Simulation summary

Compound & Case & Method & Remark & Binding energy of Se relative to a free Se atom (positive if bound), Fermi level at the VBM of amorphous InGaZnO$_4$ [eV] & Binding energy E$_b$ referenced to an isolated Se atom, positive for a bound state, for the Fermi level at the middle of the amorphous InGaZnO$_4$ band gap [eV] \\
\hline
near-interfacial V_O defect with one Se atom added, a-SiO$_2$ on a-InGaZnO$_4$ & in the amorphous InGaZnO$_4$, 1.3 Å away from interface 1 & r²SCAN & one site in one model; a lower structure may be missing; includes a wider rearrangement of the stack; an unsure charge correction; not checked against measurements & 3.79 & 2.28 \\